Calculations on TaWCo₆ (P-6m2) (under biaxial strain of +1.5% in the (11-20) plane, other dimensions fixed) with DFT-PBEsol yield a mean distance to the nearest neighbour of 2.466 Å, a shortest distance from Co to its first shell of neighbours of 2.412 Å and a longest distance from Co to its first shell of neighbours of 2.702 Å.
With DFT (r2SCAN), we obtain for InGaSe₃ (P6₃/mmc) (in the InGaS₃ lattice) a mean distance to the nearest neighbour of 2.451 Å and a mean distance from the Se site to its first shell of neighbours of 2.538 Å.
With DFT-PBEsol, we obtain for Ta6GaAl (Pm-3) (on the lattice of Mo6GaAl) a mean distance to the nearest neighbour of 2.523 Å and a mean distance from the Ta site to its 14 nearest neighbours of 2.858 Å.
Calculations on ZrTaSe₂Te₂ (P-6m2) (in the WTaSe₂Te₂ lattice) with rev-vdW-DF2 yield a mean distance to the nearest neighbour of 2.750 Å and a mean distance from the Zr site to its 6 nearest neighbours of 2.892 Å.